Simulation summary

fluorinated anatase TiO2(001), with 4.7 terminal F per nm², recoil ejection of O from the surface, primary knock-on atom O, 0.91 Å deeper than the outermost atom, 2 O–Ti bonds to the slab, directed along the normal toward vacuum, 1.28 nm² cell, 0 K by r2SCAN meta-GGA => mean length of its O-Ti bonds to the surface (before the kick) 1.81 Å, Bader charge of the kicked O (before the kick) -1.04 e, mean Bader charge of the Ti bonded to it (before the kick) 2.25 e